Computed values

r²SCAN predicts that RhIrPt2 in I-4m2 has a real part of the relative permittivity at 633 nm of -30 and an absorptive part ε2 of the complex permittivity for 633 nm light of 30.
r²SCAN+rVV10 gives LaAgBi₂ in P4/nmm a real part of the relative permittivity at 633 nm of 9.6 and an absorptive part ε2 of the complex permittivity for 633 nm light of 20.
r²SCAN gives Ba2NiRhZn6 in R-3m a real part of the relative permittivity at 633 nm of 3.7 and an absorptive part ε2 of the complex permittivity for 633 nm light of 17.
r²SCAN predicts that BaMgAuAl₂ in Imm2 has a real part of the relative permittivity at 633 nm of -3.8 and an absorptive part ε2 of the complex permittivity for 633 nm light of 23.